{"formula": "La2BC3", "sg": "Amm2, #38", "xc": "r²SCAN", "ρ_calc [g/cc]": 4.993, "average nearest-neighbor distance ⟨d_NN⟩ [Å]": 1.778, "length of lattice vector a [Å]": 5.640, "unit cell dimension b [Å]": 5.671, "lattice constant c [Å]": 6.751, "mean nearest-neighbour (NN) separation for carbon [Å]": 1.317}
{"formula": "C15 lanthanum dialuminide", "lab value": "density 4.74 g/cm³ (X-ray density), a = 8.13 Å (MgCu2 type)", "xc": "PBE", "ρ_calc [g/cc]": 4.742, "average nearest-neighbor distance ⟨d_NN⟩ [Å]": 3.045, "length of lattice vector a [Å]": 8.145, "average distance d_avg from Al to the 6 nearest atoms [Å]": 2.880}
{"formula": "AlScN2", "sg": "C2/m, #12", "xc": "PBEsol", "ρ_calc [g/cc]": 4.225, "average nearest-neighbor distance ⟨d_NN⟩ [Å]": 2.093, "length of lattice vector a [Å]": 10.03, "unit cell dimension b [Å]": 3.022, "lattice constant c [Å]": 5.259, "β angle of the conventional unit cell [degrees]": 99.47}
{"formula": "Sn4S5Te2Se", "sg": "Cm, #8", "xc": "PBE", "ρ_calc [g/cc]": 4.867, "average nearest-neighbor distance ⟨d_NN⟩ [Å]": 2.673, "length of lattice vector a [Å]": 13.62, "unit cell dimension b [Å]": 7.460, "lattice constant c [Å]": 8.013, "β angle of the conventional unit cell [degrees]": 125.6}
{"formula": "IrCaS2O", "sg": "Cmcm, #63", "xc": "PBE", "ρ_calc [g/cc]": 6.240, "average nearest-neighbor distance ⟨d_NN⟩ [Å]": 2.277, "length of lattice vector a [Å]": 3.631, "unit cell dimension b [Å]": 11.36, "lattice constant c [Å]": 8.060, "average distance d_avg from O to the 2 nearest atoms [Å]": 2.194}
{"formula": "Ni3PtPd2Co3Fe3", "sg": "Pm, #6", "xc": "PBEsol", "ρ_calc [g/cc]": 10.87, "average nearest-neighbor distance ⟨d_NN⟩ [Å]": 2.474, "length of lattice vector a [Å]": 6.933, "unit cell dimension b [Å]": 2.608, "lattice constant c [Å]": 8.574, "β angle of the conventional unit cell [degrees]": 113.8}
{"formula": "ScLa3O6", "sg": "R3, #146", "xc": "PBEsol", "ρ_calc [g/cc]": 6.031, "average nearest-neighbor distance ⟨d_NN⟩ [Å]": 2.206, "length of lattice vector a [Å]": 5.977, "lattice constant c [Å]": 14.89, "average distance d_avg from La to the 6 nearest atoms [Å]": 2.427}
{"formula": "ScGa2N3", "sg": "Cmc21", "xc": "PBEsol", "ρ_calc [g/cc]": 5.128, "average nearest-neighbor distance ⟨d_NN⟩ [Å]": 1.971, "length of lattice vector a [Å]": 9.913, "unit cell dimension b [Å]": 5.724, "lattice constant c [Å]": 5.169, "average distance d_avg from Ga to the 4 nearest atoms [Å]": 1.952}
{"formula": "NbTaNa2O6", "sg": "P4/mmm, #123", "xc": "LDA", "ρ_calc [g/cc]": 5.742, "average nearest-neighbor distance ⟨d_NN⟩ [Å]": 2.121, "average distance d_avg from Ta to the 6 nearest atoms [Å]": 1.960, "average distance d_avg from Nb to the 6 nearest atoms [Å]": 1.958}
{"formula": "GaIn2AlO6", "sg": "R3, #146", "xc": "PBEsol", "ρ_calc [g/cc]": 6.587, "average nearest-neighbor distance ⟨d_NN⟩ [Å]": 1.958, "length of lattice vector a [Å]": 5.209, "lattice constant c [Å]": 13.59, "average distance d_avg from In to the 6 nearest atoms [Å]": 2.188, "average distance d_avg from Al to the 6 nearest atoms [Å]": 1.943}
{"formula": "TiNi2Zn2SiO8", "sg": "Imm2, #44", "xc": "PBEsol", "ρ_calc [g/cc]": 5.409, "average nearest-neighbor distance ⟨d_NN⟩ [Å]": 1.828, "length of lattice vector a [Å]": 5.794, "unit cell dimension b [Å]": 5.823, "lattice constant c [Å]": 8.226, "average distance d_avg from Ni to the 6 nearest atoms [Å]": 2.059}
{"formula": "GaAl5Pt2Eu2", "sg": "Amm2, #38", "xc": "PBEsol", "ρ_calc [g/cc]": 7.688, "average nearest-neighbor distance ⟨d_NN⟩ [Å]": 2.609, "length of lattice vector a [Å]": 5.994, "unit cell dimension b [Å]": 5.992, "lattice constant c [Å]": 10.81, "average distance d_avg from Ga to the 4 nearest atoms [Å]": 2.618}